DFT results

formula & symmetry & theory & mass density [g/cm3] & formation energy with respect to competing phases [meV/atom] & atomisation energy per atom [eV atom⁻¹] \\
\hline
Ca2F2S & P-3m1 & DFT-r2SCAN & 2.89 & 35 & 5.27 \\